Simulation summary

Compound	Theory	Remark	0 K thermochemical threshold energy [eV]
gas-phase ion-pair formation e⁻ + BBr3(SMe2) → BBr3⁻ + Me2S⁺ + e⁻	r²SCAN-D4//ωB97X-D3(BJ)	not checked against measurements	8.17
the gas-phase dissociative ionization e⁻ + Mo(EtCp)(CO)2(NO) → Mo(EtCp)(CO)2 + NO⁺ + 2 e⁻	ωB97M-V//ωB97X-D3(BJ)	not checked against measurements; far from the other functionals	12.44
gas-phase dissociative ionization e⁻ + Zr(NMe2)(OH)2 → Zr(NMe2)(OH) + OH⁺ + 2 e⁻	ωB97M-V//ωB97X-D3(BJ)	not checked against measurements; a ground state's spin is unsure; spin-contaminated	18.67
gas-phase dissociative ionization e⁻ + P(tBu)Cl2 → PCl2⁺ + tBu + 2 e⁻	PBE0-D3(BJ)//ωB97X-D3(BJ)	not checked against measurements	11.28